Simulation summary

[r2SCAN+rVV10] C15 TaV2, scandium-on-tantalum substitution, substituted fraction x = 1/8: substitutional energy = 1.75 eV
[HISS] zirconium silicate (I4_1/amd): calculated widest gap in the density of states around EF = 7.511 eV, calculated energy gap between occupied and unoccupied states = 7.511 eV; vs experimental value: band gap = 6.5 eV (body-centred tetragonal, approximate)
[HSE06] O1 P1 Ru1 Y1 (P4/nmm), neutral oxygen vacancy, relative to the pure elements, supercell of 32 atoms (remark: doubtful: it includes the strain energy of another functional's geometry): defect formation energy = 5.31 eV
[HSE12] Hf2 S1 Te3 (C2/m), sheet, 3-layer slab (remark: doubtful): electron affinity (EA) = 4.69 eV
[r²SCAN] Hf2 Rh1 Ru1 (110) (P4/mmm), film thickness 6.8 Å: surface energy per unit area = 2.01 J/m²
[PBEsol] Cu4 Ni1 (110) (I4/m), film thickness 4.0 Å (remark: doubtful): density of states within about 0.2 eV of the Fermi energy = 0.604 states/eV per atom
[PET-OMat-S (machine-learned potential)] Ba1 Bi1 Ge1 Pt2 (010) (P2_1/m), film thickness 4.7 Å: surface energy per unit area = 0.44 J/m²
[MACE-MPA-0 (machine-learned potential)] As5 Hf1 P1 Y4 Zr1 (Cm): G_VRH = 60.05 GPa, VRH-averaged elastic modulus E = 147.9 GPa, frequency of the highest optical mode at Γ in the computed cell = 283.6 cm⁻¹, ΔH_mix relative to Y4Hf2As5P (Cm) and Y4Zr2As5P (Cm) = 0.464 meV atom⁻¹, Poisson's ratio (Hill) = 0.232, polycrystalline longitudinal sound velocity = 5.215 km s⁻¹